Calculated properties

- the third transition state in the aqueous cleavage of the Ge-Ge bond of Ge(OGeH3)2(GeH3)-GeH3 (a cluster model of germanium under its native oxide) by water, 3 further explicit waters, in pure water, associative path; at this point: H transfer: ωB97M-V/SMD//B3LYP-D4 IAO net charge q(Ge) of the central atom 1.32 e, net atomic charge of the leaving Ge from IAO population analysis -0.18 e
- the third transition state in the aqueous cleavage of the Ge-Si bond of GeH(SiH3)(OH)-SiH3 (a cluster model of SiGe) by water (helped by H3PO4), 3 further explicit waters, etchant at 1 mol/L, direct path with no adduct; at this point: 2 H transfers: ωB97M-V/SMD//B3LYP-D4 IAO net charge q(Ge) of the central atom 0.98 e, net atomic charge of the leaving Si from IAO population analysis -0.27 e
- third intermediate in the aqueous oxidation of the Ge-Si bond of Ge(SiH3)(OH)2-SiH3 (a cluster model of SiGe) by H2O2, 6 further explicit waters, etchant at 1 mol/L, multistep oxidation; at this point: with the bond broken and nothing in its place: ωB97M-V/SMD//B3LYP-D4 IAO net charge q(Ge) of the central atom 0.41 e, net atomic charge of the leaving Si from IAO population analysis 1.00 e
- third intermediate in the aqueous oxidation of the Ge-Si bond of GeH(OH)2-SiH3 (a cluster model of SiGe) by H2O2 with HCl, 3 further explicit waters, etchant at 1 mol/L, its parts already together, multistep oxidation; at this point: with the bond broken and nothing in its place: ωB97M-V/SMD//B3LYP-D4 IAO net charge q(Ge) of the central atom 0.53 e, net atomic charge of the leaving Si from IAO population analysis 1.02 e